Crystal	Symmetry	System	Theory	Remark	Result
MgBe$_2$Te$_2$Se	P3m1	hydrogen in an interstitial position	r2SCAN+rVV10, against HSE06's band edges	-	donor CTL below the CB minimum 2.12 eV; acceptor transition level relative to the valence band maximum 0.68 eV; deepest defect transition level, from the nearer of the VBM and CBM 0.68 eV; defect formation energy of interstitial hydrogen in the +1 charge state for E$_F$ at the top of the valence band 1.28 eV
Hf$_3$GeO$_8$	P$\bar{4}$3m	lithium in an interstitial position	r2SCAN, against HSE06's band edges	-	donor CTL below the CB minimum 0.76 eV; acceptor transition level relative to the valence band maximum 5.34 eV; deepest defect transition level, from the nearer of the VBM and CBM 0.76 eV
Ba$_2$MgH$_2$O$_2$	I4/mmm	potassium atom occupying a barium lattice site	r2SCAN, against HSE06's band edges	-	donor CTL below the CB minimum 2.28 eV; acceptor transition level relative to the valence band maximum 2.05 eV; deepest defect transition level, from the nearer of the VBM and CBM 2.05 eV
Ge2P2Se6	R-3	interstitial H	r2SCAN+rVV10, against HSE06's band edges	-	donor CTL below the CB minimum 1.24 eV; acceptor transition level relative to the valence band maximum 0.32 eV; deepest defect transition level, from the nearer of the VBM and CBM 0.32 eV; defect formation energy of interstitial hydrogen in the +1 charge state for E$_F$ at the top of the valence band 1.01 eV
Al$_3$S$_4$Cl	C2	beryllium atom occupying an aluminum lattice site	r2SCAN, against HSE06's band edges	-	donor CTL below the CB minimum 2.78 eV
RbNi$_2$AlO$_6$ (rubidium nickel aluminum oxide)	R$\bar{3}$	cobalt atom occupying a nickel lattice site	r2SCAN, against HSE06's band edges	-	donor CTL below the CB minimum 2.35 eV; acceptor transition level relative to the valence band maximum 2.50 eV; deepest defect transition level, from the nearer of the VBM and CBM 0.92 eV; photon energy at the acceptor emission maximum 2.12 eV; classical capture barrier 4.88 eV
PrIrH$_6$ (praseodymium iridium hydride)	R$\bar{3}$m	calcium atom occupying a praseodymium lattice site	r2SCAN, against HSE06's band edges	4f levels left out	donor CTL below the CB minimum 2.05 eV; deepest defect transition level, from the nearer of the VBM and CBM 1.13 eV; acceptor transition level of the dopant relative to the valence-band maximum 1.13 eV
MoTe2O7	P21/c	interstitial K	r2SCAN, against HSE06's band edges	-	donor CTL below the CB minimum 1.08 eV; deepest defect transition level, from the nearer of the VBM and CBM 1.08 eV
orthorhombic ZnLi2GeS4	Pmn21	P replacing S (P_S)	r2SCAN, against HSE06's band edges	-	donor CTL below the CB minimum 2.05 eV; acceptor transition level of the dopant relative to the valence-band maximum 2.03 eV; deepest defect transition level, from the nearer of the VBM and CBM 1.39 eV
Ra$_2$MgWO$_6$ (radium magnesium tungsten oxide)	Fm$\bar{3}$m	nickel in an interstitial position	r2SCAN, against HSE06's band edges	-	donor CTL below the CB minimum 0.51 eV; deepest defect transition level, from the nearer of the VBM and CBM 1.51 eV
K2Cu2HfTe4	C222	interstitial H	r2SCAN, against HSE06's band edges	-	donor CTL below the CB minimum 1.50 eV; deepest defect transition level, from the nearer of the VBM and CBM 0.87 eV; acceptor transition level relative to the valence band maximum 0.87 eV
scheelite-type hafnium germanate	-	gold in an interstitial position	r2SCAN, against HSE06's band edges	-	donor CTL below the CB minimum 2.30 eV; acceptor transition level relative to the valence band maximum 4.17 eV; deepest defect transition level, from the nearer of the VBM and CBM 2.30 eV
magnesium monoxide	-	silver in an interstitial position	r2SCAN, against HSE06's band edges	-	donor CTL below the CB minimum 0.89 eV; acceptor transition level relative to the valence band maximum 6.30 eV; deepest defect transition level, from the nearer of the VBM and CBM 1.17 eV
Ga$_4$Al$_5$Sb$_9$ (gallium aluminum antimonide)	C2	hydrogen in an interstitial position	r2SCAN+rVV10, against HSE06's band edges	-	donor CTL below the CB minimum 1.05 eV; acceptor transition level relative to the valence band maximum 0.43 eV; deepest defect transition level, from the nearer of the VBM and CBM 0.43 eV; defect formation energy of interstitial hydrogen in the +1 charge state for E$_F$ at the top of the valence band 1.50 eV
CuHgAlSe$_3$ (copper mercury aluminum selenide)	C222$_1$	hydrogen in an interstitial position	r2SCAN+rVV10, against HSE06's band edges	-	donor CTL below the CB minimum 0.28 eV; acceptor transition level relative to the valence band maximum 0.95 eV; deepest defect transition level, from the nearer of the VBM and CBM 0.28 eV; defect formation energy of interstitial hydrogen in the +1 charge state for E$_F$ at the top of the valence band 0.82 eV
Sr$_3$GaTe$_4$ (strontium gallium telluride)	R$\bar{3}$m	tellurium-site vacancy	r2SCAN, against HSE06's band edges	-	donor CTL below the CB minimum 1.14 eV; deepest defect transition level, from the nearer of the VBM and CBM 0.61 eV
GaAl$_7$Sb$_8$ (gallium aluminum antimonide)	P3m1	hydrogen in an interstitial position	r2SCAN, against HSE06's band edges	-	donor CTL below the CB minimum 0.82 eV; acceptor transition level relative to the valence band maximum 0.49 eV; deepest defect transition level, from the nearer of the VBM and CBM 0.49 eV; defect formation energy of interstitial hydrogen in the +1 charge state for E$_F$ at the top of the valence band 1.46 eV
Cu$_2$Zn$_2$Ge$_3$I$_{12}$	P$\bar{1}$	gallium atom occupying a germanium lattice site	r2SCAN+rVV10, against HSE06's band edges	-	donor CTL below the CB minimum 1.67 eV; acceptor transition level relative to the valence band maximum 1.01 eV; deepest defect transition level, from the nearer of the VBM and CBM 1.01 eV
Ge$_3$Ir$_2$Te$_3$	R$\bar{3}$	hydrogen in an interstitial position	r2SCAN+rVV10, against HSE06's band edges	-	donor CTL below the CB minimum 0.95 eV; acceptor transition level relative to the valence band maximum 0.34 eV; deepest defect transition level, from the nearer of the VBM and CBM 0.34 eV; defect formation energy of interstitial hydrogen in the +1 charge state for E$_F$ at the top of the valence band 1.03 eV
RbCdBr3	Pnma	Se on Br's site	r2SCAN+rVV10, against HSE06's band edges	-	donor CTL below the CB minimum 3.01 eV; acceptor transition level of the dopant relative to the valence-band maximum 1.53 eV; deepest defect transition level, from the nearer of the VBM and CBM 1.53 eV
MgWN$_2$ (magnesium tungsten nitride)	R3m	hydrogen in an interstitial position	r2SCAN, against HSE06's band edges	-	donor CTL below the CB minimum 0.58 eV; deepest defect transition level, from the nearer of the VBM and CBM 0.58 eV; acceptor transition level relative to the valence band maximum 1.11 eV; defect formation energy of interstitial hydrogen in the +1 charge state for E$_F$ at the top of the valence band 2.66 eV
CsVO$_2$(SO$_4$)	Pbcm	nitrogen atom occupying an oxygen lattice site	r2SCAN, against HSE06's band edges	-	donor CTL below the CB minimum 1.55 eV; deepest defect transition level, from the nearer of the VBM and CBM 1.55 eV; acceptor transition level of the dopant relative to the valence-band maximum 2.19 eV
Cu$_2$GaBTe$_4$	I$\bar{4}$	hydrogen in an interstitial position	r2SCAN+rVV10, against HSE06's band edges	-	donor CTL below the CB minimum 1.49 eV; acceptor transition level relative to the valence band maximum 0.06 eV; deepest defect transition level, from the nearer of the VBM and CBM 0.06 eV; defect formation energy of interstitial hydrogen in the +1 charge state for E$_F$ at the top of the valence band 1.53 eV
HgCdTeSe	R3m	hydrogen in an interstitial position	a hydrogen-like model (on r2SCAN's band mass)	a hydrogen-like estimate	donor CTL below the CB minimum 0.00 eV; deepest defect transition level, from the nearer of the VBM and CBM 0.00 eV
RbGaSe2	C2/c	As on Se's site	r2SCAN, against HSE06's band edges	-	donor CTL below the CB minimum 2.47 eV; acceptor transition level relative to the valence band maximum 1.45 eV; deepest defect transition level, from the nearer of the VBM and CBM 1.39 eV; classical capture barrier 0.47 eV
Zn2TeSe	R3m	interstitial H	r2SCAN+rVV10, against HSE06's band edges	-	donor CTL below the CB minimum 0.72 eV; acceptor transition level relative to the valence band maximum 0.82 eV; deepest defect transition level, from the nearer of the VBM and CBM 0.72 eV; defect formation energy of interstitial hydrogen in the +1 charge state for E$_F$ at the top of the valence band 1.43 eV
WAsPSe$_2$	P3m1	hydrogen in an interstitial position	r2SCAN+rVV10, against HSE06's band edges	-	donor CTL below the CB minimum 0.71 eV; acceptor transition level relative to the valence band maximum 0.61 eV; deepest defect transition level, from the nearer of the VBM and CBM 0.61 eV; defect formation energy of interstitial hydrogen in the +1 charge state for E$_F$ at the top of the valence band 1.11 eV
InAlP$_2$ (indium aluminum phosphide)	I$\bar{4}$2d	silicon atom occupying a phosphorus lattice site	r2SCAN+rVV10, against HSE06's band edges	-	donor CTL below the CB minimum 2.13 eV; acceptor transition level relative to the valence band maximum 0.64 eV; deepest defect transition level, from the nearer of the VBM and CBM 0.64 eV; photon energy at the acceptor emission maximum 1.53 eV; classical capture barrier 3.53 eV
wurtzite aluminium arsenide	-	hydrogen in an interstitial position	r2SCAN+rVV10, against HSE06's band edges	-	donor CTL below the CB minimum 1.54 eV; acceptor transition level relative to the valence band maximum 0.87 eV; deepest defect transition level, from the nearer of the VBM and CBM 0.87 eV; defect formation energy of interstitial hydrogen in the +1 charge state for E$_F$ at the top of the valence band 1.29 eV
KNa2Sb	Fm-3m	interstitial H	r2SCAN+rVV10, against HSE06's band edges	-	donor CTL below the CB minimum 0.36 eV; acceptor transition level relative to the valence band maximum 1.17 eV; deepest defect transition level, from the nearer of the VBM and CBM 0.36 eV; defect formation energy of interstitial hydrogen in the +1 charge state for E$_F$ at the top of the valence band 0.84 eV
Hf$_5$Ge$_2$Si$_3$O$_{20}$	I4$_1$/amd	nickel in an interstitial position	r2SCAN, against HSE06's band edges	-	donor CTL below the CB minimum 2.93 eV; deepest defect transition level, from the nearer of the VBM and CBM 3.43 eV; acceptor transition level relative to the valence band maximum 5.14 eV
zinc-blende GaAs	F-43m	interstitial H	r2SCAN, against HSE06's band edges	-	donor CTL below the CB minimum 0.53 eV; acceptor transition level relative to the valence band maximum 0.83 eV; deepest defect transition level, from the nearer of the VBM and CBM 0.53 eV; H⁺ interstitial formation energy at the top of the valence band (chemical potential from H$_2$ gas) 1.49 eV